Calculated properties

orthorhombic AgCu$_{2}$GaS$_{4}$ (space group Fmm2) by optPBE-vdW → density of states within about 0.4 eV of the Fermi level 0.595 states/eV per atom
HfPtAl (space group P-62m), Co substituting for Pt (next to 3 Al and 6 Hf), 1 in 9 by r²SCAN → density of states within about 0.4 eV of the Fermi level 0.323 states/eV per atom
tetragonal SrMgPt$_{2}$Zn (space group I$\bar{4}$m2), Y incorporated on the Sr sublattice (Y$_{\mathrm{Sr}}$), sublattice concentration 1/5 by GGA-PBEsol → density of states within about 0.4 eV of the Fermi level 0.380 states/eV per atom
cubic ErPdCu$_{4}$ (space group F$\bar{4}$3m), Pt incorporated on the Pd sublattice (Pt$_{\mathrm{Pd}}$), sublattice concentration 1/4 by r²SCAN (remark: doubtful: the cells may be in different spin or electronic states, so their differences needn't come from the stated change) → density of states within about 0.4 eV of the Fermi level 0.862 states/eV per atom, spin polarisation near the Fermi level -48.00 %, net spin moment of the cell 11.09 μB, largest spin moment on one atom 2.739 μB
tetragonal Ca$_{2}$PdZn$_{4}$Si$_{3}$ (space group P$\bar{4}$m2), Na incorporated on the Ca sublattice (Na$_{\mathrm{Ca}}$), sublattice concentration 1/8 by HSE → density of states within about 0.4 eV of the Fermi level 0.267 states/eV per atom
trigonal palladium ditelluride (space group P$\bar{3}$m1), Cd incorporated on the Pd sublattice (Cd$_{\mathrm{Pd}}$), 16.7% Cd doping by HSEsol → density of states within about 0.4 eV of the Fermi level 0.366 states/eV per atom
monoclinic Fe$_{5}$Co$_{3}$B$_{8}$ (space group Cm), Mn incorporated on the Fe sublattice (Mn$_{\mathrm{Fe}}$) (site 2 of 4), sublattice concentration 1/10 by r²SCAN (remark: doubtful: the cells may be in different spin or electronic states, so their differences needn't come from the stated change) → density of states within about 0.4 eV of the Fermi level 0.538 states/eV per atom, spin polarisation near the Fermi level -33.58 %, net spin moment of the cell 16.06 μB, largest spin moment on one atom 2.155 μB
Hf5TaC2 (space group P3m1), neutral O interstitial, 32-atom cell by HISS → density of states within about 0.4 eV of the Fermi level 0.437 states/eV per atom